DFT results

tetragonal Al2Cu2PdIrZr2 (space group P-4m2); r2SCAN; Fermi-level density of states g(E_F) in the presence of SOC: 0.50 per eV per atom
tetragonal Pt3CrY2Ge4 (space group P-4m2); r2SCAN; Fermi-level density of states g(E_F) in the presence of SOC: 0.32 per eV per atom
YRuSn (space group P-62m); r2SCAN; Fermi-level density of states g(E_F) in the presence of SOC: 0.66 per eV per atom
PuWC2 (space group Pnma); r2SCAN; Fermi-level density of states g(E_F) in the presence of SOC: 0.32 per eV per atom